DFT results

We ran r2SCAN meta-GGA on Ag₂ZnGeTe₄ in I-4, no. 82 and found that its formation energy per atom is -0.22 eV atom⁻¹.
We ran r2SCAN+U on Sr₂CuO₂F₂ in I4/mmm, no. 139 and found that its formation energy per atom is -2.94 eV atom⁻¹.
When AgCu₂AlGeS₅ in Cc, no. 9 is calculated with r2SCAN meta-GGA, the formation energy per atom is -0.59 eV atom⁻¹.
When GdB₃O₆ in P-1, no. 2 is calculated with HSE06 hybrid DFT, the formation energy per atom is -2.81 eV atom⁻¹.